Computed values

MS-PBEl gives AgCu2AsS4 (Pmn21) (remark: doubtful) a reciprocal of the direction-averaged inverse hole effective mass of 0.382 m0.
r²SCAN+D3(BJ)-ATM gives the neutral point defect La_Ca in BaCa2LaAg4 (R-3m) (32-atom cell, from the pure elements) an E_form of 0.21 eV.
hybrid DFT (HSE06) predicts that BaTiO3 (C2/m) has a formation enthalpy of -3.16 eV atom⁻¹. Experimentally, BaTiO3 (α) has a formation enthalpy of -1651.8 kJ/mol, or -3.424 eV/atom (298 K).
DFT-PBEsol predicts that the neutral point defect V_Ni (site 1 of 2) in D022 WNi3 (36-atom cell, W-rich) has an E_form of 1.77 eV.
hybrid DFT (HSE06) gives a neutral Se vacancy (site 1 of 4) in Mg3Al2Se6 (R3) (33-atom cell, from the pure elements) (remark: doubtful: it includes the strain energy of another functional's geometry) an E_form of 3.98 eV.
hybrid DFT (HSE06) gives the (100) surface of YZnGa3 (I4mm) (10.4 Å film) a D(E) averaged from about 0.2 eV below to about 0.2 eV above E_F of 0.220 states/eV per atom.
DFT-PBEsol gives the neutral point defect S_Se in Cd2SSe (P-4m2) (32-atom cell) a computed maximum gap around the Fermi energy of 0.697 eV and a computed energy of the lowest unoccupied state relative to the highest occupied state of 0.697 eV.
DFT (r2SCAN) gives a (100)-oriented surface of AgAl3 (P4/nmm) (12.9 Å film) a mean NN distance of 2.763 angstrom, a distance between the top and bottom atomic planes of the slab of 11.35 angstrom and a shortest interatomic distance of 2.706 angstrom.
DD-r²SCANH gives the neutral point defect V_Cl (next to 6 Cs) in Cs3MnCl5 (I4/mcm) (36-atom cell) a computed maximum gap around the Fermi energy of 5.951 eV, a computed energy of the lowest unoccupied state relative to the highest occupied state of 1.326 eV, a total spin magnetic moment of the cell of 19 μ_B and a largest atomic spin magnetic moment of 4.538 μ_B.
N12-SX gives KCdSbCl6 (P312) a computed maximum gap around the Fermi energy of 4.423 eV and a computed energy of the lowest unoccupied state relative to the highest occupied state of 4.423 eV.
DFT (r2SCAN) predicts that the neutral point defect Bi_i in Sc5SbBi4 (Immm) (30-atom cell, from the pure elements) has an E_form of 3.95 eV.
DFT-PBEsol gives L12 VPd3 (remark: without LO-TO splitting) a top zone-centre optical mode of 222 cm-1.